Gd5Ru2O12 (C2/m), at 600 K | r2SCAN | upper cut-off frequency enclosing 50% of the integrated spectral thermal conductivity κ(ω) 58 cm^-1 | upper cut-off frequency enclosing 90% of the integrated spectral thermal conductivity κ(ω) 239 cm^-1
HoBi₂O₄Cl (P4/mmm) | r2SCAN | Ho RMS displacement per axis at 0 K 0.031 Å | Bi RMS displacement per axis at 0 K 0.030 Å | O RMS displacement per axis at 0 K 0.055 Å | Cl RMS displacement per axis at 0 K 0.065 Å
VAsO4 (P21/c), at 300 K | r2SCAN | κ_ph 1.6 W/m-K | isotope-pure lattice thermal conductivity (LTC) 1.6 W/m-K | κ_lat (grain size 100 nm) 1.5 W/m-K | thermal diffusivity α (lattice only) 0.61 mm²/s | ρc_v 2.57 MJ/(m³ K) | heat-capacity-weighted phonon–phonon linewidth in per cent of frequency 6.3
BiCoSeO₆ (P3̄1c), evaluated at temperature T = 300 K | r2SCAN+U | median mean free path of heat-carrying phonons 13 nm | median v_g (heat carriers) 2.5 km/s | median lifetime of the phonons responsible for heat conduction 8.9 ps
RhSbSe₄ (C2/m) | r2SCAN+rVV10 | vibrational free energy F_vib at T = 50 K 30 meV/atom | vibrational free energy F_vib at T = 100 K 26 meV/atom | vibrational free energy F_vib at T = 200 K 7 meV/atom | vibrational free energy F_vib at T = 298 K -23 meV/atom | vibrational free energy F_vib at T = 600 K -159 meV/atom | vibrational free energy F_vib at T = 1000 K -398 meV/atom
TbCrTeO₆ (P3̄1c) | r2SCAN+U (remark: without LO-TO splitting) | ω_max(Γ) 744 cm^-1
Sc₂TiO₅ (Cmc2₁) | r2SCAN | maximum phonon frequency 857 cm^-1 | highest zone-centre LO frequency 857 cm^-1 | mean vibrational frequency 386 cm^-1 | Debye temperature from the mean lattice vibrational frequency 740 K | width of the largest phonon bandgap 0 cm^-1 | vibrational zero-point energy 71.8 meV/atom
CsAgF₃ (I4/mcm), evaluated at temperature T = 300 K | r2SCAN | median mean free path of heat-carrying phonons 5.5 nm | median v_g (heat carriers) 1.8 km/s | median lifetime of the phonons responsible for heat conduction 3.2 ps